NaY3Se4 [Pm-3m] | r²SCAN | net magnetization: 0.0 Bohr magnetons per atom
Ba16GeO17 [P2_1/m], gap: HSE06, wavelength: 589, thickness: 500 | an independent-particle absorption spectrum (r2SCAN+rVV10, shifted to HSE06's gap) | computed offset of the absorption edge above Eg: 0.00 eV | n(589 nm): 2.04 | birefringence (λ = 589 nm): 0.095
Pd3Mn [P6_3/mmc] | PBEsol | phonon-limited resistivity along the most conductive direction at 300 K: 10.43 uOhm cm | mean spin polarisation of the phonon-limited current: 67 % | abs(mean current spin polarization), e–ph scattering only: 67 % | phonon-limited current spin polarization P, maximized over direction: 74 %
MgS2 [Pnnm] | HSE06 | computed band-gap energy: 3.1 eV
Li6Cd5SnSb4 [I-4], (211) surface | r2SCAN+rVV10 | specific surface energy: 0.5 J/m²
LuOSe [C2/m] | r²SCAN | average volume per atom: 18 A^3/atom
Al3ZnGeN5 [P1] | r²SCAN | net magnetization: 0.0 Bohr magnetons per atom
sulvanite-type VCu3Te4 [P-43m], temperature: 600, bands: hse06, carriers: electrons, doping: 19 | AMSET without the carriers' screening of phonons (r2SCAN's bands fitted to HSE06's, with spin-orbit coupling) | Seebeck coefficient calculated with AMSET at 600 K and an electron concentration of 10¹⁹ cm⁻³: -531 uV/K | peak n-type thermoelectric power factor S²σ at 600 K from AMSET: 56.0 μW/(cm K²) | peak n-type thermoelectric power factor S²σ at 600 K along the most favorable axis, from AMSET: 56.0 μW/(cm K²) | AMSET n-type PF_best/PF_worst at 600 K and the optimal doping for the best axis: 1.0 | maximum figure of merit zT under electron doping at 600 K using an assumed lattice thermal conductivity: 1.59
Zn2Cd3TeSe4 [Imm2] | an optimally tuned hybrid (PBE-based, with a spin-orbit correction) | computed optimally tuned hybrid-functional separation between the lowest direct gap and the fundamental gap: 0.00 eV
Ga5PtCo4 [R-3m], (10-17) face | r²SCAN | specific surface energy: 1.5 J/m²
YScSe3 [Pnma] | HSE06 | computed band-gap energy: 2.2 eV
Ni7LiO8 [P-1] | r²SCAN | formation energy per atom: -1.3 eV per atom